Computed values

calcium cadmium zinc telluride Ca₂CdZnTe₄ (I-4)
functional: mTASK
electron effective mass m*: 0.84 m0

Na₂Ga₂OSe₃ (C2)
functional: HISS
electron effective mass m*: 0.25 m0